Calculated properties

1. (11$\bar{2}$0) Pb$_3$Sn$_2$STe$_4$ surface (R3m), 6.7 Å slab: DFT-r2SCAN ionisation energy 4.58 eV
2. (100) ordered Ga$_{0.75}$Al$_{0.25}$P$_{0.75}$As$_{0.25}$ surface (Pmm2), 9.7 Å slab: WC ionisation energy 5.24 eV
3. (11$\bar{2}$0) SrAgP surface (P6$_3$/mmc), 8.7 Å slab: DFT-r2SCAN ionisation energy 3.60 eV
4. (010) Pb$_4$SnS$_4$Se surface (Imm2), 11.8 Å slab: DFT-PBEsol ionisation energy 4.30 eV